phonons alone in r2SCAN, at 300 K gives Lu₂Hf₃ (Cmcm) a mean free path of electrons at 300 K in r2SCAN of 2.8 nm.
phonons alone in r2SCAN, at 300 K predicts that YRu₂Si₂ (I4/mmm) has a mean free path of electrons at 300 K in r2SCAN of 9.1 nm.